compound & symmetry & case & functional & remark & highest zone-center phonon [cm⁻¹] \\
\hline
tetragonal TiSrSb & I4/mmm & - & SevenNet-l3i5 (machine-learned potential) & doubtful: it relaxed to a cell whose proportions differ from the given one's by over 8%; without LO-TO splitting & 170 \\
orthorhombic PdCo3 & Imm2 & - & MACE-MPA-0 (machine-learned potential) & without LO-TO splitting & 246 \\
tetragonal AgZrHf & I4mm & - & PBEsol & without LO-TO splitting & 187 \\
tetragonal Ni2Cu4Ti2B & I4/mmm & - & r2SCAN & without LO-TO splitting & 606 \\
tetragonal Mn4WTi5 & P4/mmm & - & PBEsol & without LO-TO splitting & 332 \\
SrCd2As2 & P-3m1 & +0.8% uniaxial strain along [0001] & SevenNet-0 (machine-learned potential) & without LO-TO splitting & 151 \\
orthorhombic SnZnCdO4 & Pmma & - & PBEsol & without LO-TO splitting & 669 \\
Co2Pt3 & C2/m & - & MACE-MPA-0 (machine-learned potential) & without LO-TO splitting & 198 \\
TaMoN2 & P-3m1 & - & MACE-MPA-0 (machine-learned potential) & without LO-TO splitting & 580 \\
trigonal Zn2SnPbTe4 & P3m1 & - & PBEsol & without LO-TO splitting & 190 \\
tetragonal Sn4CuPt3Sr2 & P-4m2 & - & PET-OMat-S (machine-learned potential) & without LO-TO splitting & 174 \\
tetragonal Zn4PdSc5 & P4/mmm & - & PBEsol & without LO-TO splitting & 249 \\
CsUO3Br & P21/m & - & PBEsol & without LO-TO splitting & 818 \\
orthorhombic WVB4 & Pmmm & - & PET-MAD-S 1.6 (machine-learned potential) & without LO-TO splitting & 910 \\
hexagonal CsBrF2 & P6_3/mmc & - & PBEsol & without LO-TO splitting & 502 \\
C15 ZrCo2 & Fd-3m & - & MACE-MPA-0 (machine-learned potential) & without LO-TO splitting & 278 \\
MnNi2Co & I4/mmm & - & MEAM (force field) & without LO-TO splitting & 292 \\
trigonal InNbZrC & P-3m1 & - & PBEsol & without LO-TO splitting & 619 \\
monoclinic Zn6S5Te & C2 & - & PET-OMat-S+D3(BJ) (machine-learned potential) & without LO-TO splitting & 328 \\
orthorhombic Au5Cr2Si & Pbam & - & PET-OMat-S (machine-learned potential) & not the ground state; without LO-TO splitting & 279 \\
tetragonal calcium zirconium trioxide (CaZrO3) & P4/mbm & - & MACE-MPA-0 (machine-learned potential) & without LO-TO splitting & 728 \\
K2Au & P6/mmm & - & PBEsol & without LO-TO splitting & 144 \\
tetragonal CdPb4S5 & I4 & - & PBEsol & without LO-TO splitting & 227 \\
CrNi3S4 & P-43m & - & r2SCAN & without LO-TO splitting & 474 \\